K-Ba-Sn-Bi compound KBa3SnBi (R3m, No. 160), temperature: 600 / PET-OMat, anharmonic (SCPH), on a structure that the potential relaxed and DFT didn't / lowest static frequency in the superlattice at 600 K by SCPH in a learned potential 22 cm⁻¹ / static frequency of the softest mode that doubles the cell at 600 K by SCPH in a learned potential 22 cm⁻¹ / static frequency of the lowest optical mode at Γ at 600 K by SCPH in a learned potential 35 cm⁻¹ / static frequency of the lowest optical mode at Γ, if it's polar, at 600 K by SCPH in a learned potential 35 cm⁻¹ / anharmonicity σ, with zero-point motion, at 600 K by SCPH in a learned potential 0.39 / volume at 600 K by SCPH in a learned potential 52.35 Å³ per atom